compound	case	method	remark	reaction energy at infinite separation of the adsorbed species [eV]
OH(ads) → H(ads) + O(ads) on Ru(0001) with 11.8 O atoms per nm² preadsorbed	simulation cell of 1.02 nm² in the surface plane	optB88-vdW//rev-vdW-DF2	not checked against measurements	0.49